DFT results

Task: estimate the r2SCAN result for B3AsO6 in C2.
Answer: dNN(B–O) 1.33 Å and dNN(As–O) 1.77 Å

Task: estimate the r2SCAN result for RbSc3F10 in Pmma.
Answer: dNN(Sc–F) 2.01 Å and dNN(Rb–F) 2.87 Å

Task: estimate the r2SCAN result for Li2ZnGeO4 in Pmn21.
Answer: dNN(Ge–O) 1.76 Å, dNN(Li–O) 1.94 Å and dNN(Zn–O) 1.97 Å

Q: What does r2SCAN+U give for garnet-type Sr3Cr2Ge3O12?
A: The dNN(Ge–O) is 1.77 Å, the dNN(Cr–O) is 2.02 Å and the dNN(Sr–O) is 2.47 Å.

Task: estimate the r2SCAN result for MgNi2P in Pnma.
Answer: dNN(Ni–P) 2.23 Å and dNN(Mg–P) 2.59 Å

Q: What does r2SCAN+rVV10 give for CuAlP2Se6 in R3?
A: The dNN(P–Se) is 2.19 Å, the P–P nearest-neighbor distance is 2.21 Å, the dNN(Cu–Se) is 2.33 Å and the dNN(Al–Se) is 2.53 Å.

Task: estimate the r2SCAN result for Li3IrH6 in Pnma.
Answer: dNN(Ir–H) 1.64 Å and dNN(Li–H) 1.85 Å

Q: What does r2SCAN give for double perovskite Sr2HoRuO6?
A: The dNN(Ru–O) is 1.96 Å, the dNN(Ho–O) is 2.20 Å and the dNN(Sr–O) is 2.53 Å.

Task: estimate the r2SCAN result for Zn2TeO5 in C2/c.
Answer: dNN(Te–O) 1.90 Å and dNN(Zn–O) 1.94 Å

Task: estimate the r2SCAN+rVV10 result for Bi2Se3 in P-3m1.
Answer: dNN(Bi–Se) 2.85 Å

Q: What does r2SCAN+rVV10 give for Sr4P2Se in Fd-3m?
A: The dNN(Sr–P) is 3.02 Å and the dNN(Sr–Se) is 3.06 Å.

Q: What does r2SCAN+U give for CeBr3 in P63/m?
A: The dNN(Ce–Br) is 3.07 Å.

Task: estimate the r2SCAN result for Yb4Mg4Fe3H22 in P-43m.
Answer: dNN(Fe–H) 1.57 Å, dNN(Mg–H) 1.85 Å and dNN(Yb–H) 2.32 Å

Task: estimate the r2SCAN+rVV10 result for chalcopyrite LiAlTe2.
Answer: dNN(Al–Te) 2.62 Å and dNN(Li–Te) 2.75 Å

Task: estimate the r2SCAN+rVV10 result for BaBi2F12 in P-1.
Answer: dNN(Bi–F) 1.96 Å and dNN(Ba–F) 2.74 Å

Q: What does r2SCAN+U+rVV10 give for Cs3V2Br9 in P63/mmc?
A: The dNN(V–Br) is 2.47 Å and the dNN(Cs–Br) is 3.75 Å.

Task: estimate the r2SCAN+U result for Ba3Sn2MoO9 in C2/m.
Answer: dNN(Mo–O) 2.02 Å, dNN(Sn–O) 2.05 Å and dNN(Ba–O) 2.85 Å

Task: estimate the r2SCAN+rVV10 result for ZnMnCr4Te8 in F-43m.
Answer: dNN(Zn–Te) 2.65 Å, dNN(Mn–Te) 2.67 Å and dNN(Cr–Te) 2.74 Å

Task: estimate the r2SCAN result for YAlO3 in R-3c.
Answer: dNN(Al–O) 1.89 Å and dNN(Y–O) 2.24 Å

Q: What does r2SCAN+rVV10 give for BaGaAlSe4 in P4/nbm?
A: The dNN(Al–Se) is 2.40 Å, the dNN(Ga–Se) is 2.42 Å and the dNN(Ba–Se) is 3.38 Å.

Q: What does r2SCAN+rVV10 give for TcBr3 in Pmmn?
A: The dNN(Tc–Br) is 2.51 Å.

Task: estimate the r2SCAN+rVV10 result for NbSe2Cl2 in P-1.
Answer: Se–Se nearest-neighbor distance 2.28 Å and dNN(Nb–Cl) 2.60 Å

Task: estimate the r2SCAN+U result for tavorite-type LiV(PO4)F.
Answer: dNN(P–O) 1.52 Å, dNN(Li–F) 1.88 Å and dNN(V–O) 1.95 Å

Task: estimate the r2SCAN+U result for BiCoIrO6 in P42nm.
Answer: dNN(Ir–O) 1.93 Å, dNN(Co–O) 2.03 Å and dNN(Bi–O) 2.12 Å